| Compound | Space group | System | Functional | Remark | Result |
|---|---|---|---|---|---|
| MoP (molybdenum phosphide) | P-6m2, hexagonal | freestanding 1.11-nm-thick (0001)-oriented thin film, 7 atomic layers, both faces Mo-terminated, with 5.5 Cl atoms/nm² adsorbed in an ordered layer on the top face, 300 K, current along [1-100] | PBEsol + non-self-consistent spin-orbit coupling on rescaled r²SCAN geometries | not checked against measurements; the adsorbed atoms are so close that they probably repel and overlap | Sharvin conductance per width G_Sh/W at a Fermi-level offset of -0.2 eV 10.2 G₀/nm; Sharvin conductance per width G_Sh/W at a Fermi-level offset of -0.1 eV 10.5 G₀/nm; Sharvin conductance per width G_Sh/W at a Fermi-level offset of +0.1 eV 8.61 G₀/nm; Sharvin conductance per width G_Sh/W at a Fermi-level offset of +0.2 eV 8.48 G₀/nm |
| TaN (tantalum nitride) | Fm-3m, cubic | freestanding 0.88-nm-thick (100)-oriented thin film, 4 atomic layers, 300 K, current along [001] | RPBE on rescaled r²SCAN geometries | not checked against measurements | width-normalized ballistic conductance 14.4 G₀/nm; ballistic conductance per unit cross-sectional area 1.26 ×10¹⁵ S/m²; Sharvin conductance per unit area relative to the bulk value 0.866; σ/σ_bulk in the constant relaxation time approximation with τ = τ_bulk 0.807 |